Simulation summary

the aqueous cleavage of the Si-C bond of SiH-CH2 at a corner of the cage Si4(CH2)6, whose other corners bear H (a cluster model of SiC) by OH⁻, 3 further explicit waters, etchant at 1 mol/L, direct path with no adduct by LC-ωPBE-D3(BJ)/SMD//B3LYP-D4 (remark: this method missed its lab check) → Gibbs energy barrier at 25 °C (largest rise from the reactants or any minimum reached first) 147.7 kJ/mol, log10 of the Eyring rate per bond in s⁻¹ (25 °C, 1 mol/L of etchant) -13.1
breaking of the Si–N bond of Si(NH2)2-NH by a water molecule with the aid of H3PO4 in aqueous medium (silicon nitride modeled as the ring cluster Si(NH2)2NH(SiH2NH)3), 3 added explicit waters, c(etchant) = 1 mol/L, associative path instead of the lowest path located by LC-ωPBE-D3(BJ)/SMD//B3LYP-D4 (remark: this method missed its lab check; ωB97M-V's Si-N barriers are far below those from measured etch rates) → Gibbs energy barrier at 25 °C (largest rise from the reactants or any minimum reached first) 63.0 kJ/mol
acid-mediated hydrolysis of the silicon–fluorine bond by aqueous H3O⁺ on a halogen-etched silicon surface modeled as a Si(SiH3)3–F cluster, 6 added explicit waters, c(etchant) = 1 mol/L, associative path instead of the lowest path located by ωB97M-V/SMD//B3LYP-D4 (remark: this method missed its lab check; rough, as a constrained structure stands in for a saddle; probably too high, as the hydronium must stay beside the bond) → Gibbs energy barrier at 25 °C (largest rise from the reactants or any minimum reached first) 65.6 kJ/mol
Si-Cl cleavage in Si(SiH3)3-Cl by F⁻ (halogen-etched Si cluster model, aqueous), extra explicit waters: 3, etchant: 1 M, mechanism: associative by ωB97M-V/SMD//B3LYP-D4 (remark: this method missed its lab check; rough, as its top isn't a saddle) → Gibbs energy barrier at 25 °C (largest rise from the reactants or any minimum reached first) 29.4 kJ/mol, log10 of the Eyring rate per bond in s⁻¹ (25 °C, 1 mol/L of etchant) 7.6
Si–N bond-breaking reaction of Si(NH2)(OH)2-NH2 (a cluster representing silicon nitride) with HF and HCl in water, 3 additional explicit water molecules, 1 M preassociated etchant, alternative associative pathway, not the lowest path found by DLPNO-CCSD(T)/CBS//B3LYP-D4 plus ωB97M-V/SMD solvation (remark: this method missed its lab check; ωB97M-V's Si-N barriers are far below those from measured etch rates) → Gibbs energy barrier at 25 °C (largest rise from the reactants or any minimum reached first) 51.7 kJ/mol
the aqueous cleavage of the Zn-O bond of Zn(OH)(H2O)2-OSn(OH)3 (a cluster model of an oxide of In, Ga, Zn or Sn, such as IGZO or ITO) by HF with H3O⁺, 3 further explicit waters, etchant at 1 mol/L, its parts already together, a path on which the metal first binds the new group by r2SCAN-D4/SMD//B3LYP-D4 (remark: this method missed its lab check; the metal has fewer neighbors than in many solids, so may react far more easily than its film; the metal may hold too few waters; ωB97M-V's barriers on metals are below measured ones; forms with a further bridge, which can be much lower, were left out) → Gibbs energy barrier at 25 °C (largest rise from the reactants or any minimum reached first) 38.2 kJ/mol, log10 of the Eyring rate per bond in s⁻¹ (25 °C, 1 mol/L of preassociated etchant) 6.1
the aqueous cleavage of the Si-N bond of Si(NH2)F2-NHSiH3 (a cluster model of silicon nitride) by F⁻ with NH4⁺, 3 further explicit waters, etchant at 1 mol/L, its parts already together, an alternative to the lowest path found, associative path by PBE0-D3(BJ)/SMD//B3LYP-D4 (remark: this method missed its lab check; the vibrations don't confirm a saddle; ωB97M-V's Si-N barriers are far below those from measured etch rates) → Gibbs energy barrier at 25 °C (largest rise from the reactants or any minimum reached first) 30.1 kJ/mol
the aqueous cleavage of the Si-N bond of Si(NH2)2(OH)-NHSiH3 (a cluster model of silicon nitride) by F⁻, 2 further explicit waters, etchant at 1 mol/L, associative path by ωB97M-V/SMD//B3LYP-D4 (remark: this method missed its lab check; ωB97M-V's Si-N barriers are far below those from measured etch rates) → Gibbs energy barrier at 25 °C (largest rise from the reactants or any minimum reached first) 60.6 kJ/mol, log10 of the Eyring rate per bond in s⁻¹ (25 °C, 1 mol/L of etchant) 2.2, log10 of the second-order Eyring rate constant per bond in L mol⁻¹ s⁻¹ (25 °C, dilute limit) 2.2